| compound | space group | system | method | remark | result |
|---|---|---|---|---|---|
| CuSbTe | Pnma | (110) surface, 8.2 Å film | HSEsol | - | theoretical direct band gap 1.228 eV |
| Au4GeBi2 | P21/m | - | DFT (PBEsol) | - | formation energy from the elements 0.02 eV atom⁻¹ |
| Mg7PbGe4 | Cm | far pair | r2SCAN-L | - | DOS within ~0.4 eV of EF 0.240 states/eV per atom |
| scheelite-type scandium vanadate | - | lead replacing vanadium (Pb_V), sublattice concentration 1/4 | DFT (r2SCAN) | - | total spin moment per cell 1 μB; highest spin magnetic moment among all atomic sites 0.221 μB |
| Au4In2Sb | R-3m | (11-20)-oriented surface, 7.2 Å thick layer | HSE12 | - | DOS within ~0.2 eV of EF 0.297 states/eV per atom |
| SrMg2PtIn | I4mm | neutral strontium-site vacancy (V_Sr), supercell size: 25 atoms | WC | - | DOS within ~0.4 eV of EF 0.471 states/eV per atom |
| Mg6CuGa2 | P-62m | neutral magnesium-site vacancy (V_Mg) (12-fold site), supercell size: 27 atoms | DFT (PBEsol) | - | DOS within ~0.4 eV of EF 0.377 states/eV per atom |
| MgMnPd6 | I4mm | (100)-oriented surface, 9.7 Å thick layer | DFT (r2SCAN) | - | total magnetic moment per atom 0.67 Bohr magnetons per atom |
| Mg2Zn5O7 | Imm2 | neutral zinc-site vacancy (V_Zn) (site 3 of 3), supercell size: 28 atoms | DFT (r2SCAN) | - | total spin moment per cell 2 μB; highest spin magnetic moment among all atomic sites 0.368 μB |
| CsKZnSn | Amm2 | - | DD-PBE0 | - | theoretical largest gap near EF 0.802 eV; theoretical energy of the lowest unoccupied state relative to the highest occupied state 0.802 eV |
| Cu2CdSiS2Se2 | C2 | thallium replacing cadmium (Tl_Cd), sublattice concentration 1/4 | PBEsol+D3 | doubtful: it includes the strain energy of another functional's geometry | energy of substitution 0.92 eV |
| TiMo5IrAg | Pmm2 | Cd substituting for Ag, 1 in 4 | DFT (PBEsol) | - | energy of substitution -0.04 eV |
| ordered Cd0.25Hg0.25Zn0.5S0.75Se0.25 | Cm | - | MACE-MPA-0 (machine-learned potential) | - | polycrystalline shear wave velocity 1.959 km s⁻¹; θD from elastic constants 226.2 K |
| Sn3Se4 | R-3m | neutral tin-site vacancy (V_Sn) (site 1 of 2), 28-atom cell, Se-rich growth conditions | vdW-DF-C09 | doubtful: it includes the strain energy of another functional's geometry | E_form -0.06 eV |
| ScHfZrAl3 | Imm2 | - | DFT (PBEsol) | - | volume 18.6 Å^3/atom |
| CdHg2SeO6 | P-1 | (100) surface, 11.9 Å film | DFT (PBEsol) | - | electron affinity 5.57 eV |
| Ba4O3 | P-43m | strontium replacing barium (Sr_Ba), sublattice concentration 1/16 | DFT (PBEsol) | - | energy of substitution -0.07 eV |
| CaLaPdCu | F-43m | neutral copper-on-palladium antisite defect (Cu_Pd), 32-atom simulation cell, with respect to the elemental phases | DFT (r2SCAN) | - | E_form 1.32 eV |
| RbAcIn2Br6 | R3 | zinc replacing indium (Zn_In) (site 1 of 2), sublattice concentration 1/6 | DFT (r2SCAN) | - | lattice parameter a 8.153 Å; unit cell dimension c 21.74 Å; average distance from the dopant site to its 6 nearest neighbors 3.126 Å; relative change in volume per atom -2.321 % |
| YScN2 | R3m | Si substituting for N (site 8 of 8), 1 in 24 | DFT (r2SCAN) | - | lattice parameter a 3.354 Å; unit cell dimension c 65.77 Å; average distance from the dopant site to its 6 nearest neighbors 2.597 Å; relative change in volume per atom 2.675 % |
| HgSnBi2 | Fm-3m | (110)-oriented surface, 13.5 Å thick layer | MGGAC | - | theoretical bandgap 0.00 eV |
| BeZn4S5 | I-4m2 | (100)-oriented surface, 3.7 Å thick layer | DFT (PBEsol) | - | γ_surf 0.45 J m⁻² |
| Sc3CoIn2 | P4/mmm | (110)-oriented surface, 9.0 Å thick layer | vdW-DF2 | - | theoretical bandgap 0.00 eV |
| ordered MoSSe0.5Te0.5 | C2/m | 2D sheet, layer count 1 | TASK | - | effective mass of electrons 0.54 m_0 |